rev-vdW-DF2 gives a single substitutional H impurity in the surface plane of Rh(110) (vacancy formation included, H at the side of the vacancy) a height of H relative to the top atomic plane of the clean surface of 0.26 Å, a H displacement from the ideal lattice site of 1.56 Å, a distance between H and the closest Rh atom of 1.75 Å, a H Bader charge of -0.13 e and a largest host-lattice atomic displacement u_max of 0.07 Å. rev-vdW-DF2 gives the transition state for diffusion of H into the N-terminated ε-TaN(10-11) surface (1.2 × 10¹⁴ H atoms/cm², between the preferred subsurface site in the top 2.15 Å and the preferred site 2.15–4.3 Å deep) (remark: the saddle leads to a state with a displaced host atom) a height of H relative to the top atomic plane of the clean surface of -3.76 Å, a distance between H and the closest Ta atom of 1.96 Å, a distance between H and the closest N atom of 2.28 Å and a H Bader charge of -0.51 e. rev-vdW-DF2 gives H in place of one Ru atom 4.2 Å below the Ru(0001) surface (H sits at the side of the vacancy, whose formation is included) a height of H relative to the top atomic plane of the clean surface of -4.91 Å, a H displacement from the ideal lattice site of 1.37 Å, a distance between H and the closest Ru atom of 1.96 Å, a H Bader charge of -0.14 e and a largest host-lattice atomic displacement u_max of 0.05 Å. rev-vdW-DF2 gives Ti(0001) with one Ti atom 4.5 Å below the surface replaced by H (vacancy formation included, H at the side of the vacancy) (remark: magnetic, but relaxed without spin) a height of H relative to the top atomic plane of the clean surface of -3.39 Å, a H displacement from the ideal lattice site of 2.09 Å, a distance between H and the closest Ti atom of 1.96 Å, a H Bader charge of -0.69 e and a largest host-lattice atomic displacement u_max of 0.22 Å. rev-vdW-DF2 predicts that the transition state for diffusion of H into the Pd(111) surface (the most weakly bound atom of an adsorbed layer of 15.1 H atoms/nm² (9 per cell), with the others left on the surface, between its most stable site on the surface and that up to 2.15 Å deep) has a height of H relative to the top atomic plane of the clean surface of -0.15 Å, a distance between H and the closest Pd atom of 1.69 Å, a distance d_H–H to the nearest neighbouring H of the overlayer of 2.99 Å and a H Bader charge of -0.04 e. rev-vdW-DF2 gives Si-terminated PtSi(011) with one Pt atom 4.0 Å below the surface replaced by H (axes b < a < c, H sits at the side of the vacancy, whose formation is included) a height of H relative to the top atomic plane of the clean surface of -3.91 Å, a H displacement from the ideal lattice site of 1.09 Å, a distance between H and the closest Si atom of 1.64 Å, a H Bader charge of -0.66 e and a largest host-lattice atomic displacement u_max of 0.19 Å. rev-vdW-DF2 gives atomic H on the Cu(100) surface (the most weakly bound atom of an adsorbed layer of 10.2 H atoms/nm² (6 per cell), with the others left on the surface, most stable site) (remark: metastable, as a structure with another adatom moved lies lower) a height of H relative to the top atomic plane of the clean surface of 0.59 Å, a distance between H and the closest Cu atom of 1.87 Å, a distance d_H–H to the nearest neighbouring H of the overlayer of 2.91 Å and a H Bader charge of -0.24 e. rev-vdW-DF2 predicts that interstitially dissolved H in the subsurface region of Ti5Si3(0001) terminated by Si and Ti (5 H adatoms per cell (10.4 nm⁻²), the most weakly bound one moved to its preferred site between 2.15 and 4.3 Å deep while the rest remain adsorbed) has a height of H relative to the top atomic plane of the clean surface of -3.88 Å, a distance between H and the closest Ti atom of 2.21 Å, a distance d_H–H to the nearest neighbouring H of the overlayer of 4.40 Å and a H Bader charge of -0.66 e. rev-vdW-DF2 predicts that subsurface interstitial H under the Si-terminated MnP-type RhSi(011) surface (axis convention b < a < c, 10.1 H atoms per nm² (8 per cell), most weakly bound atom in the most stable site within the top 2.15 Å below the surface, other atoms of the layer left on the surface) has a height of H relative to the top atomic plane of the clean surface of -1.51 Å, a distance between H and the closest Rh atom of 1.73 Å, a distance d_H–H to the nearest neighbouring H of the overlayer of 3.61 Å and a H Bader charge of -0.08 e. rev-vdW-DF2 predicts that Al/Ru-terminated RuAl(110) with H at the transition state for inward diffusion (θ_H = 1.3 atoms/nm², between the lowest surface minimum and the lowest subsurface minimum at depth ≤ 2.15 Å) has a height of H relative to the top atomic plane of the clean surface of -0.19 Å, a distance between H and the closest Ru atom of 1.80 Å, a distance between H and the closest Al atom of 1.81 Å and a H Bader charge of -0.60 e.